LDA predicts that Ga2SSeTe (Cc) has a me* of 0.18 m_0.